Simulation summary

MnCo3 (space group P6_3/mmc, #194), (10-10) facet by r²SCAN -> WF 4.2 eV
Hf4O (space group P-3m1, #164), (0001) facet by PBEsol -> WF 4.1 eV
Ta10Ga5GeC2 (space group Pmma, #51), (0 1 1) facet by r²SCAN -> WF 4.7 eV
LiPdGa2 (space group Fm-3m, #225), (1 1 0) facet by r²SCAN -> WF 3.7 eV
RuIr2O6 (space group P4_2/mnm, #136), (1 1 0) facet by r²SCAN -> WF 5.8 eV
OsPtP4 (space group P2_1/c, #14), (0 0 1) facet by r²SCAN -> WF 5.2 eV
platinum monoboride (space group P-3m1, #164), (11-20) facet by r²SCAN -> WF 5.2 eV
Sr6CaBi2F10 (space group Cmmm), (911) surface by r²SCAN -> WF 2.5 eV
KSc2Te4 (space group R-3m, #166), (0001) facet by r²SCAN -> WF 2.8 eV
La2NiIr3 (space group R-3m, #166), (01-12) facet, spin-paired calculation by r²SCAN -> WF 3.3 eV
DyAlB4 (space group P6/mmm, #191), (10-11) facet by r²SCAN -> WF 3.5 eV
Fe2CoNi (space group Fm-3m), (111) surface by r²SCAN -> WF 4.2 eV
LiIn2Ga4 (space group Fmmm, #69), (3 3 1) facet by r²SCAN -> WF 4.0 eV
Ca2AuIn8 (space group P4/mmm, #123), (1 1 3) facet by r²SCAN -> WF 3.8 eV
Na2Mg2N (space group R-3m), (0001) surface by r²SCAN -> WF 3.2 eV
TiVC2 (space group I4_1/amd, #141), (1 0 0) facet by PBEsol -> WF 4.1 eV
Sc3CS2 (space group C2/m), (131) surface by r²SCAN -> WF 2.9 eV
LiCu2S2 (space group I-42d), (102) surface by r²SCAN -> WF 5.0 eV
AuZn2 (space group I4/mmm, #139), (2 1 1) facet by r²SCAN -> WF 4.3 eV
ReTcB4 (space group Pmm2, #25), (1 1 0) facet by r²SCAN -> WF 5.1 eV
Y3InN (space group Pm-3m, #221), (2 1 1) facet by r²SCAN -> WF 2.9 eV
A15 Ta3Sb, (2 1 1) facet by r²SCAN -> WF 3.8 eV
Fe2Co (space group I4/mmm, #139), (1 0 2) facet by r²SCAN -> WF 4.5 eV
NbW3 (space group R-3m, #166), (10-17) facet by r²SCAN -> WF 4.1 eV